Ni$_{3}$CoSi$_{4}$ in R3, +1.5% biaxial strain in the (0001) plane
functional: PET-OMAD-S (machine-learned potential)
mean atomic volume: 11.1 A^3/atom

ScAlBN3 in P3m1
functional: r2SCAN
mean atomic volume: 10.2 A^3/atom